Compound  Symmetry  Method  Result
Zr3Co4Ge4  Immm  PET-OMat-S (machine-learned potential)  lowest optical phonon frequency at Γ (imaginary shown as negative) 61.78 cm⁻¹
BiGeLiSe$_{3}$  P3m1  DFT-PBEsol  m$_{e}$* 0.22 m_e